rutile GeO2 (space group P4_2/mnm, tetragonal), W dopant on a Ge site (W_{Ge}); r²SCAN (remark: the spin is unsure; this charge state isn't settled); local moment on the W atom (charge +1, in its PAW sphere) 0.89 μB